Simulation summary

PET-MAD-S 1.6 (machine-learned potential) predicts that ZrSn2O6 [P-31m] (remark: without LO-TO splitting) has a highest phonon wavenumber at q = 0 (without LO–TO splitting) of 721 cm⁻¹.
MACE-MPA-0 (machine-learned potential) gives HfTiMnIr [P4mm] a lowest ω_opt(Γ) (< 0 if imaginary) of 100.2 cm⁻¹.
r²SCAN+D3(BJ)-ATM predicts that ZnCd2C3N6 [C2/m] ((010) biaxial strain, ε = +1%) has a static εr of 14.
DFT-LDA predicts that Ti2MoRu [Fm-3m] has an average volume per atom of 14 Å^3/atom.
DFT (PBEsol) gives MgZn2As2 [C2/m] an average volume per atom of 19 Å^3/atom.
r²SCAN+D3(BJ)-ATM gives Rb2HOBr [P21/m] a calculated energy gap of 4.1 eV.
TASK predicts that PbSiGe6 [I-4] ((001) biaxial strain, ε = +1%) has a calculated energy gap of 0.2 eV.
r2SCAN meta-GGA predicts that Ba3Ti2O7 [Fmm2] (-0.75% uniaxial strain parallel to [010]) has a strain energy per atom of 0.388 meV per atom and a stress along the uniaxial loading direction (positive for tension) of -1.171 GPa.
vdW-DF predicts that GeSiO4 [Cmmm] has an average volume per atom of 9 Å^3/atom.
HSE06 hybrid DFT predicts that ScAuSe2 [R3m] has a calculated energy gap of 1.1 eV.
PET-OMAD-S (machine-learned potential) gives BeAg2GeTe3Se [P1] ((001) biaxial strain, ε = -1.5%) a strain energy per atom of 1.963 meV per atom and a mean in-plane stress σ∥ (positive = tensile) of -0.807 GPa.
r2SCAN meta-GGA predicts that CdHg3S4 [R3m] (pressurized to 0.5 GPa) (remark: without LO-TO splitting) has a highest phonon wavenumber at q = 0 (without LO–TO splitting) of 292 cm⁻¹.